Calculated properties

Compound  System  Theory  Result
gaseous BaH2  name: barium dihydride  ωB97M-V//ωB97X-D3(BJ)  H(1s) character of the hole left by vertical ionisation 87 %; vacated-MO fraction outside the free atoms' occupied AO shells (vertical ionization) 10 %; root-mean-square radius of the orbital emptied on vertical ionisation 2.2 Å
gaseous GaH3(CO)  name: carbonyltrihydridogallium  ωB97M-V//ωB97X-D3(BJ)  H(1s) character of the hole left by vertical ionisation 66 %; Ga(4p) character of the hole left by vertical ionisation 27 %; vacated-MO fraction outside the free atoms' occupied AO shells (vertical ionization) 4 %; root-mean-square radius of the orbital emptied on vertical ionisation 1.7 Å
gaseous InH3(NMe3)  name: trihydrido(trimethylamine)indium  ωB97M-V//ωB97X-D3(BJ)  H(1s) character of the hole left by vertical ionisation 67 %; In(5p) character of the hole left by vertical ionisation 28 %; root-mean-square radius of the orbital emptied on vertical ionisation 1.8 Å